Simulation summary

A thin (110)-oriented layer of Au4Si (thickness ≈ 8 Å, Cu substituted for the outermost Au) was studied in HISS+SOC, where its ionization potential equals 4.8 eV. Within r²SCAN+rVV10, the (101) tetragonal PdNi2Al3 surface (space group P4/mmm) (11.1 Å slab) is found to have a work function of 4.5 eV. the (100) tetragonal UAsS surface (space group P4/nmm) (3.8 Å slab) was studied in DFT-PBEsol, where its magnetic moment equals 0.3 μB/atom. Within DFT-r2SCAN, a W-on-Hf substitution in tetragonal MgHf2Ni9 (space group P4/mmm) (site fraction 1/8) (remark: doubtful) is found to have a substitution energy of 1.4 eV. Within HSE06+D3, a 2D form of monoclinic ordered Sn0.5Ge0.5S0.75Se1.25 (space group Pm) (3 layers thick) is found to have a computed smallest direct gap of 1.071 eV. tetragonal PdAgSn4 (space group P4/mmm) was studied in DFT-PBEsol, where its volume equals 24 Å³/atom. the (001) tetragonal Hf4TaN4 surface (space group I4/m) (9.1 Å slab) was studied in WC, where its density of states within about 0.2 eV of the Fermi level equals 0.324 states/eV per atom. A S-on-Br substitution (site 2 of 3) in triclinic CuFeBr3I (space group P1) (site fraction 1/12) was studied in r²SCAN+rVV10, where its net spin moment of the cell equals 1 μB and its largest spin moment on one atom equals 3.760 μB. Within mBEEF, Cr substituting for Nb in NbRhNi4 (space group F-43m) (1 in 4) (remark: doubtful: it includes the strain energy of another functional's geometry) is found to have a substitution energy of 1.7 eV. hexagonal Ca3Ag3AsP2 (space group P-6) was studied in DFT (LDA), where its transverse speed of sound in a polycrystal equals 2.958 km/s and its elastic Debye temperature equals 366.0 K. A Ga-on-In substitution in monoclinic Ag2InSe2S (space group Cc) (site fraction 1/6) was studied in SevenNet-l3i5 (machine-learned potential), where its substitution energy equals -0.2 eV. Within TM, a N-on-O substitution (3-fold site) in monoclinic Na2BiSbO4 (space group C2) (site fraction 1/16) (remark: doubtful: it includes the strain energy of another functional's geometry) is found to have a substitution energy of 4.4 eV. Within PBEsol+DMFT, the (001) surface of Hf2Co4Ga3 (space group C2/m) (7.8 Å film) is found to have a computed band gap of 0.0 eV. Within r²SCAN+SOC, orthorhombic CsRbPdSe2 (space group Imm2) (remark: doubtful: it includes the strain energy of another functional's geometry) is found to have a formation energy of -1.0 eV/atom. Within TASK, the (100) surface of PbB2Se4 (space group I422) (14.8 Å film) is found to have an electron affinity of 3.2 eV. Within DFT-PBEsol, the (001) surface of BaMgAg (space group Pnma) (13.5 Å film) is found to have a surface energy of 0.6 J/m2. Within DFT-r2SCAN, a neutral vacant Cu site (site 9 of 10) in triclinic AgCu19 (space group P-1) (supercell of 40 atoms) is found to have a mean outward shift of the defect site's first shell of neighbours of -0.027 Å and a largest shift of a host atom of 0.052 Å. Within r²SCAN+D3(BJ), the (100) tetragonal ScZrTaO6 surface (space group P42nm) (9.6 Å slab) is found to have an electron affinity of 3.9 eV. The (100) surface of MoPt2 (space group Immm) (6.9 Å film) was studied in DFT-HSE06, where its computed band gap equals 0.0 eV. the (100) monoclinic TlFeS2 surface (space group C2/m) (5.0 Å slab) was studied in r²SCAN+rVV10, where its density of states within about 0.2 eV of the Fermi level equals 0.319 states/eV per atom, its spin polarisation near the Fermi level equals 98.16 % and its largest spin moment on one atom equals 2.584 μB. A Nb-on-Ta substitution (next to 5 Se and 1 Te) in monoclinic ordered TaWSe3.5Te0.5 (space group Pm) (site fraction 1/4) was studied in rVV10, where its substitution energy equals -0.3 eV. The (11-20) surface of InSnSb (space group P63mc) (6.4 Å film) was studied in SOGGA (remark: doubtful: it includes the strain energy of another functional's geometry), where its surface energy equals 0.4 J/m2. Within DFT (LDA), the neutral In self-interstitial in rhombohedral ordered In0.5Ga0.5P0.25Sb0.75 (space group R-3m) (supercell of 32 atoms) is found to have a density of states within about 0.4 eV of the Fermi level of 0.433 states/eV per atom. Within DFT-r2SCAN, Pd substituting for In in InNbO4 (space group P2/c) (1 in 4) is found to have a net spin moment of the cell of 1 μB and a largest spin moment on one atom of 0.607 μB.